Computed values

Sc3YBN5 (R3m) / PET-MAD-S 1.6 (machine-learned potential) / lowest optical phonon at the zone centre (negative if imaginary): -549.4 cm⁻¹
Na2CaZnF6 (P4/mmm) / PET-MAD-S 1.6 (machine-learned potential) / lowest optical phonon at the zone centre (negative if imaginary): -127.5 cm⁻¹
boron monoarsenide (BAs), 2D slab / GGA-PBE / lowest optical phonon at the zone centre (negative if imaginary): 179.6 cm⁻¹
Hf2TiS3Se3, 2D slab, under an in-plane biaxial strain of +1% / GGA-PBE / lowest optical phonon at the zone centre (negative if imaginary): 51.43 cm⁻¹
rocksalt indium(II) telluride, (001) in-plane biaxial strain of -3.6%, no out-of-plane cell relaxation / GGA-PBEsol / lowest optical phonon at the zone centre (negative if imaginary): 75.13 cm⁻¹
HfSiC2 (P-4m2) / PET-OMat-S (machine-learned potential) / lowest optical phonon at the zone centre (negative if imaginary): 201.1 cm⁻¹
LiBiHf2O6 (R3) / MACE-MPA-0 (machine-learned potential) / lowest optical phonon at the zone centre (negative if imaginary): 61.33 cm⁻¹
YAl4N5 (Immm) / PET-OMAD-S (machine-learned potential) / lowest optical phonon at the zone centre (negative if imaginary): -215.2 cm⁻¹
ordered SrZr0.5Ti0.5O3 (P4/mmm), 5 GPa / GGA-PBE / lowest optical phonon at the zone centre (negative if imaginary): -232.7 cm⁻¹
gallium monosulfide (GaS), 2D slab, same cell size and shape as GaSe / PBE+D3(BJ) / lowest optical phonon at the zone centre (negative if imaginary): 66.68 cm⁻¹
Cs3SbAsCl9 (P3m1) / PET-OMat-S (machine-learned potential) / lowest optical phonon at the zone centre (negative if imaginary): 21.01 cm⁻¹
HfTi2MoO8 (Imm2) / MACE-MPA-0 (machine-learned potential) / lowest optical phonon at the zone centre (negative if imaginary): -84.41 cm⁻¹
Ir2Cu (P4/mmm) / PET-OMat-S (machine-learned potential) / lowest optical phonon at the zone centre (negative if imaginary): -75.58 cm⁻¹
lithium chloride (LiCl) (P6_3mc), -2.4% (0001) biaxial strain / GGA-PBEsol / lowest optical phonon at the zone centre (negative if imaginary): 65.39 cm⁻¹ / mean electronic relative permittivity: 2.566; vs experiment: unstrained LiCl (rocksalt, Fm-3m): electronic permittivity 2.7 (long-wavelength electronic)
ordered MgS0.5Te0.5 (P3m1), +2% (0001) biaxial strain / GGA-PBEsol / lowest optical phonon at the zone centre (negative if imaginary): 30.78 cm⁻¹ / mean electronic relative permittivity: 5.096 / long-wavelength refractive index (mean over directions): 2.257
Y2TaAsO8 (Cm) / MACE-MPA-0 (machine-learned potential) / lowest optical phonon at the zone centre (negative if imaginary): 91.71 cm⁻¹
InBN2 (Amm2) / rev-vdW-DF2 / lowest optical phonon at the zone centre (negative if imaginary): -80.83 cm⁻¹
PbTiO2Se (P4/mmm) / GGA-PBE / lowest optical phonon at the zone centre (negative if imaginary): -393.6 cm⁻¹
quartz (silicon(IV) oxide) (P3_221) / GGA-PBEsol / lowest optical phonon at the zone centre (negative if imaginary): 121.3 cm⁻¹ / mean electronic relative permittivity: 2.481 / long-wavelength refractive index (mean over directions): 1.575 / birefringence (extraordinary less ordinary index): 0.009; vs experiment: electronic permittivity 2.4 (α-quartz), refractive index 1.55 (quartz, rounded), size of the birefringence 0.009 (quartz, amethyst quartz)
ThP2C (R-3m), on the lattice of ThB2C / MACE-MPA-0 (machine-learned potential) / lowest optical phonon at the zone centre (negative if imaginary): -467.8 cm⁻¹
Na6Te5O (P31m) / MACE-MPA-0 (machine-learned potential) / lowest optical phonon at the zone centre (negative if imaginary): 38.46 cm⁻¹
hafnium germanate (HfGeO4) (P-4m2) / GGA-PBE (remark: doubtful) / lowest optical phonon at the zone centre (negative if imaginary): 30.63 cm⁻¹ / mean electronic relative permittivity: 5.879 / long-wavelength refractive index (mean over directions): 2.425
tetragonal barium metatitanate, 8 GPa / rigid-ion Morse (force field) / lowest optical phonon at the zone centre (negative if imaginary): 204.9 cm⁻¹
MgZnSe2 (P3m1), +0.8% biaxial strain in the (0001) plane / PBEsol+D3(BJ) / lowest optical phonon at the zone centre (negative if imaginary): 47.70 cm⁻¹
Cs3As (Fm-3m), at 2 GPa / LDA / lowest optical phonon at the zone centre (negative if imaginary): 71.95 cm⁻¹ / birefringence (extraordinary less ordinary index): 0.000
Zn3SeTe2 (P3m1) / Stillinger-Weber (force field) / lowest optical phonon at the zone centre (negative if imaginary): 29.77 cm⁻¹
niobium oxydiiodide (NbOI2) (C2), ε_[001] = -3%, uniaxial / r2SCAN+rVV10 / lowest optical phonon at the zone centre (negative if imaginary): 52.99 cm⁻¹
ordered Ba0.5Ca0.5RuO3 (Imm2) / MACE-MPA-0 (machine-learned potential) / lowest optical phonon at the zone centre (negative if imaginary): -81.91 cm⁻¹
α-tungstia (P4/nmm), (110) in-plane biaxial strain of -4.5%, no out-of-plane cell relaxation / MACE-MPA-0 (machine-learned potential) (remark: doubtful) / lowest optical phonon at the zone centre (negative if imaginary): -192.7 cm⁻¹
WMo3S8 (Pmm2) / PET-OMat-S+D3(BJ) (machine-learned potential) / lowest optical phonon at the zone centre (negative if imaginary): 26.25 cm⁻¹
BaBrI (F-43m), 8 GPa / rVV10 / lowest optical phonon at the zone centre (negative if imaginary): 125.7 cm⁻¹
stannous sulfide (SnS), 2D slab, uniaxially strained by +0.8% along a shortest lattice vector / LDA / lowest optical phonon at the zone centre (negative if imaginary): 48.57 cm⁻¹